Within harmonic transition-state theory on optB88-vdW//rev-vdW-DF2, the reaction Ru(CH2CHCHCH2)(PhEt)* → Ru(cyclo[C(CHCH3)CHCHCHCHCH])(CH2CHCHCH2)* + H* on Ru(0001) (PhEt: ethylbenzene) (remark: the same calculation in rev-vdW-DF2 missed its lab check on barriers; the barrier may be far too high, as the path may not begin at the reactant's lowest pose) is found to have a log10 of the reaction probability per collision from the gas (300 °C) of 0.0.